a single Mg adatom at a close-packed step of Cu(100)
functional: r2SCAN+rVV10
nearest-neighbour distance to Cu at the foot of the step: 2.61 Å
Bader atomic charge at the step foot: 1.29 e
magnitude of the Hirshfeld spin moment at the step's foot: 0.00 μB